Computed values

Task: estimate the HSE result for orthorhombic perovskite InYO₃.
Answer: hole conductivity effective mass (directional harmonic mean) 1.080 mₑ